DFT results

Ba2LiIn7 in P-4m2 was studied in MS0 (remark: doubtful), where its density of states within about 0.2 eV of the Fermi energy equals 0.361 states/eV per atom.
C3H5N3O8 in Cmc21 (at 4 GPa) was studied in HSE06+D3(BJ) (remark: doubtful), where its m_h* (harmonic average over directions) equals 4.300 mₑ.